Li<sub>2</sub>O<sub>9</sub>Ti<sub>4</sub> (#158); HSE06; E<sub>f</sub>: -3.0 eV atom⁻¹
Fe<sub>2</sub>H<sub>12</sub>Li<sub>2</sub>LuY (#115); r²SCAN; calculated density: 4.71 g/cm³; decomposition energy (negative if stable): 1 meV/atom; cohesive energy E<sub>c</sub>: 3.25 eV atom⁻¹
TaW (#74); r²SCAN; current spin polarisation (positive for majority spin): 0.00 %; ω<sub>p</sub>,min over all directions: 5.43 eV; plasma frequency maximized over polarization directions: 7.17 eV; ρ × λ: 8.2 10⁻¹⁶ Ω m²; best-axis resistivity scaling figure of merit ρ<sub>0</sub> × λ: 6.8 10⁻¹⁶ Ω m²; resistivity–mean free path product along the least favorable axis: 11.0 10⁻¹⁶ Ω m²
(010) HfO<sub>6</sub>Sr<sub>2</sub>Ta surface (#14); r2SCAN+rVV10; E<sub>vac</sub> − E<sub>F</sub>: 2.9 eV
Ge<sub>5</sub>P<sub>6</sub>Se<sub>18</sub>Sr (#7); r2SCAN+rVV10; net magnetization: 0.0 μB/atom
L10 FeNi (P4/mmm); OFR2; largest atomic magnetic moment: 2.71 μB; saturation magnetization: 1.76 T; modulus of the electron spin polarization P(E<sub>F</sub>): 44 %; ferromagnetic stabilization energy relative to the lowest competing magnetic order: 93 meV per magnetic atom; vs measured: Fe0.5Ni0.5 (alloy, Fm-3m): ordered moment = 2.6 μB (for Fe, neutron diffraction and magnetometry); FeNi (fcc, Fm-3m): saturation magnetisation = 1.6 T
ReI3 (R-3m); r²SCAN; net magnetization: 0.0 μB/atom
Se<sub>2</sub>Sn (#227); HSE06; theoretical band gap E<sub>g</sub>: 1.0 eV; vs measured: Se2Sn (phase not stated): band gap = 1.0 eV (single crystal, indirect, forbidden transitions, optical absorption)
Ge<sub>2</sub>HfLu<sub>4</sub>O<sub>12</sub> (#2); Boltzmann equation in r2SCAN; wave-like tunneling fraction of the lattice thermal conductivity at room temperature from the Boltzmann transport equation with r2SCAN: 14.88 %; max-to-min anisotropy ratio of the phonon thermal conductivity at room temperature from r²SCAN BTE calculations: 1.39; lowest directional κ<sub>L</sub> at room temperature (r2SCAN, phonon BTE): 2.69 W/(m·K); mean relative phonon linewidth at room temperature (BTE, r2SCAN): 3.07 %; avg. lattice thermal conductivity (LTC) at room temperature with the r2SCAN meta-GGA: 3.3 W/(m·K)
(010) K<sub>2</sub>SnSi<sub>3</sub>O<sub>9</sub>·H<sub>2</sub>O surface (#14); r²SCAN (remark: perhaps lowered by a distortion); surface energy γ: 1.1 J m-2
FTl (#63); HSE06; theoretical E<sub>g</sub>^dir: 3.15 eV
Mg3VS4 (P4/mmm); HSE06; theoretical E<sub>g</sub>^dir: 2.95 eV
TiW7 (P4/mmm); r²SCAN; calculated density: 17.50 g/cm³; decomposition energy (negative if stable): 0 meV/atom; cohesive energy E<sub>c</sub>: 7.62 eV atom⁻¹; density of states at the Fermi energy: 0.35 per eV per atom
AlVO4 (Cmcm); HSE06; theoretical band gap E<sub>g</sub>: 4.7 eV
Al<sub>6</sub>Be<sub>6</sub>C<sub>3</sub>S<sub>4</sub>Se<sub>5</sub> (#3); r²SCAN; E<sub>f</sub>: -0.8 eV atom⁻¹
AsAu<sub>2</sub>SbTe<sub>2</sub> (#9), temperature: 300; r2SCAN+rVV10; phonon thermal conductivity κ<sub>ph</sub> in the direction where it is highest, from the Boltzmann equation with r2SCAN at room temperature: 3.56 W/(m·K); average LTC at room temperature excluding isotope scattering, from r2SCAN Boltzmann transport calculations: 2.71 W/(m·K); 4-phonon to total scattering rate ratio for heat-carrying modes (phonon BTE, r2SCAN, 300 K): 8.2 %; r2SCAN BTE mean free path Λ<sub>50</sub> at 50% thermal conductivity accumulation at room temperature: 50.3 nm; phononic thermal conductivity κ<sub>ph</sub> parallel to the crystallographic a axis at room temperature from the BTE at the r2SCAN level: 3.26 W/(m·K); κ<sub>L</sub> along b at room temperature (r2SCAN, phonon BTE): 1.49 W/(m·K)
HgPd2Se3 (P-3m1); r²SCAN; calculated density: 8.49 g/cm³; decomposition energy (negative if stable): -23 meV/atom; cohesive energy E<sub>c</sub>: 3.08 eV atom⁻¹; density of states at the Fermi energy: 0.15 per eV per atom
(21-30) N<sub>2</sub>Sc<sub>3</sub>Si surface (#194); r²SCAN; E<sub>vac</sub> − E<sub>F</sub>: 2.4 eV
ZnSb2O4 (P21/c); r2SCAN+rVV10; calculated density: 5.79 g/cm³; decomposition energy (negative if stable): 52 meV/atom; cohesive energy E<sub>c</sub>: 4.14 eV atom⁻¹
Al<sub>2</sub>GeHgSb<sub>4</sub> (#82); r²SCAN; calculated density: 5.55 g/cm³; decomposition energy (negative if stable): 64 meV/atom; cohesive energy E<sub>c</sub>: 2.78 eV atom⁻¹
Hf8O15 (P1); r2SCAN with independent particles and G0W0's gap, where absorption reaches 1 per μm (remark: by direct transitions alone, 0.08 eV above the indirect gap); photon energy at α = 1 × 10⁴ cm⁻¹: 3.01 eV
BaH<sub>3</sub>Pt (#15); r2SCAN+rVV10; E<sub>f</sub>: -0.7 eV atom⁻¹
LuCuZnAs2 (P2/m); r²SCAN; calculated density: 8.02 g/cm³; decomposition energy (negative if stable): 27 meV/atom; cohesive energy E<sub>c</sub>: 3.83 eV atom⁻¹
Lu<sub>4</sub>O<sub>12</sub>Zr<sub>3</sub> (#2); r²SCAN; mean atomic volume: 13 Å³ per atom